First-principles data

When tetragonal Sr2CoWO6 is calculated with HISS (remark: not the ground state), the magnetic moment per atom is 0.30 μ_B/atom.